First-principles data

Ca$_3$MgZn$_8$ (space group R3m, rhombohedral) was studied in r²SCAN, where its wavelength (dip in reflectance) equals 550 nm and its reflectance (dip in reflectance) equals 72 %.
CaLaN (space group P4/nmm, tetragonal) was studied in r2SCAN+rVV10, where its wavelength (dip in reflectance) equals 490 nm and its reflectance (dip in reflectance) equals 18 %.
Mg$_2$Pt$_3$In (space group P$\bar{3}$m1, trigonal) was studied in r²SCAN, where its wavelength (dip in reflectance) equals 520 nm and its reflectance (dip in reflectance) equals 51 %.
Within r²SCAN, Hf$_3$Ni$_2$Au$_3$ (space group P$\bar{6}$2m, hexagonal) is found to have a wavelength (dip in reflectance) of 490 nm and a reflectance (dip in reflectance) of 42 %.
La$_2$AgZn$_4$In$_3$ (space group P$\bar{4}$m2, tetragonal) was studied in r²SCAN, where its wavelength (dip in reflectance) equals 420 nm and its reflectance (dip in reflectance) equals 47 %.
Within r2SCAN+U, AgMn$_7$O$_{12}$ (space group Im$\bar{3}$, cubic) is found to have a wavelength (dip in reflectance) of 520 nm and a reflectance (dip in reflectance) of 18 %.
Within r²SCAN, BaLaZn$_4$ (space group Imm2, orthorhombic) is found to have a wavelength (dip in reflectance) of 660 nm and a reflectance (dip in reflectance) of 60 %.
Within r²SCAN, RuAg2Zn5 (space group I4/mmm) is found to have a wavelength (dip in reflectance) of 520 nm and a reflectance (dip in reflectance) of 44 %.